First-principles data

With r2SCAN+rVV10, we obtain for the band of the rock of CH3 bonded to Si (mixed with the antisymmetric Si-C stretch of CH3 bonded to Si; the 2nd highest in wavenumber of 3 such; 2 modes per cell) at the reacting site before the step O-SiMe3* + WF6 → O-WF5* + SiMe3F (earlier: SiMe3(NMe2) binds at O-H and loses NMe2 as HNMe2) on α-cristobalite SiO2(101) with a single-silanol density of 4.9 nm⁻² (in-plane cell area of 1.6 nm²) a portion of the band attributable to the stated motion of 58 %.

Calculations on an ordered monolayer of the phosphonic acid C12H24F3O3P (R-PO(OH)2 → RPO3H* + ½ H2, R = 12,12,12-trifluorododecyl) on unmodified gold (111) (3.43 × 10¹⁴ molecules/cm², 1 per cell) with rev-vdW-DF2 (remark: this kind of calculation missed its lab check; without the herringbone reconstruction) yield a SAM thickness (uncoated surface's top atom to molecules' top atom, H atoms excluded) of 14.1 Å.